1. Zr3MnO (Pm-3m), -3% uniaxial strain along [110], other dimensions held: HSE06 (remark: without LO-TO splitting) ω$_{max}$(Γ) 559 1/cm